{"formula": "cubic Pt(100)/cubic Ti₃AlC(100)", "xc": "r2SCAN+rVV10", "W_sep [J/m2]": 5.23, "minimum interfacial distance [Å]": 2.43, "work function of Pt minus that of Ti₃AlC [eV]": 2.04}
{"formula": "Fm-3m Ca(100) on P63/mmc MgMoN2(10-10), fit 2", "xc": "r2SCAN+rVV10", "remark": "this method failed a lab check: work of separation", "W_sep [J/m2]": 1.44}
{"formula": "tetragonal SrO₂(001)/cubic Ge(100) junction", "xc": "r2SCAN+rVV10 with HSE06 band edges", "ΔE_v (SrO₂ relative to Ge) [eV]": -1.15, "ΔE_c (SrO₂ relative to Ge) [eV]": 2.88}
{"formula": "cubic Cu(111)/hexagonal MoS₂(0001) Schottky contact", "xc": "r2SCAN+rVV10 with HSE06 band edges", "remark": "this method failed a lab check: a barrier's change between two metals on one substrate", "n-type SBH [eV]": 0.449, "p-type SBH [eV]": 0.997}
{"formula": "R-3m RbSmO2(10-14) on F-43m GaAs(111)A, fit 2", "xc": "r2SCAN+rVV10", "W_sep [J/m2]": 0.842, "minimum interfacial distance [Å]": 1.97, "dipole-induced potential shift at the interface [eV]": -2.98}
{"formula": "cubic RbH(100)/hexagonal InN(11-20) junction", "xc": "r2SCAN+rVV10 with HSE06 band edges", "ΔE_v (RbH relative to InN) [eV]": -2.47, "ΔE_c (RbH relative to InN) [eV]": 0.751}
{"formula": "cubic Ag(111)/rhombohedral CaPtF₆(01-12)", "xc": "r2SCAN+rVV10", "minimum interfacial distance [Å]": 2.23, "dipole-induced potential shift at the interface [eV]": -3.42}
{"formula": "FeGa3", "sg": "P42/mnm", "xc": "r2SCAN", "magnetic moment [Bohr magnetons per atom]": 0.00}